Computed values

Formula  Symmetry  System  Theory  Result
Al$_{4}$Cu$_{2}$Co  C2/m  ε$_{biax}$ = +3% in the (001) plane  HISS  density of states within about 0.2 eV of the Fermi energy 0.265 states/eV per atom; strain energy 5.377 meV per atom; average in-plane stress (σ$_{xx}$ + σ$_{yy}$)/2 (tensile > 0) 1.030 GPa
AuZn2Sn  P4/mmm  -  HSE06  density of states within about 0.2 eV of the Fermi energy 0.285 states/eV per atom; mean magnitude of the group velocity on the Fermi surface 13.53 10⁵ m/s